Computed values

r2SCAN+rVV10 run on hydroxylated (-111) surface of monoclinic ZrO2 with 4.5 bridging OH groups per nm², surface Zr atom (bonded to 6 O, and to N of the adsorbate; 1.5 Å below the adsorbate-free surface's top heavy atom) beside intact adsorbed HNMe2, at a coverage of 0.75/nm² finished: shortest Zr–O bond length = 2.06 Å, maximum bond distance r_max(Zr–O) = 2.33 Å, bond length between surface Zr and adsorbate N = 2.46 Å